DFT results

Task: estimate the DFT (r2SCAN) result for LaPdCuZn in R3m.
Answer: calculated energy gap 0.00 eV

Q: What does hybrid DFT (HSE06) give for C20H15BrO3S in P21?
A: The calculated energy gap is 3.85 eV.